Simulation summary

compound; symmetry; system; theory; remark; initial-state Ga 2p binding-energy shift from the perfect crystal (mean over 2 atoms 2.7 Å from the defect's centre) [eV]; initial-state Ga 2p binding-energy shift from the perfect crystal (mean over 2 atoms 2.8 Å from the defect's centre) [eV]; initial-state Ga 2p binding-energy shift from the perfect crystal (mean over 2 atoms 4.1 Å from the defect's centre) [eV]; initial-state Ga 2p binding-energy shift from the perfect crystal (mean over 2 atoms 4.5 Å from the defect's centre) [eV]
wurtzite GaN; P63mc, hexagonal; scandium at the gallium position neighboring beryllium at the gallium position (Sc_Ga–Be_Ga), charge state -1; r2SCAN; such values missed their lab check, which had only other elements; -0.45; -0.43; -0.43; -0.43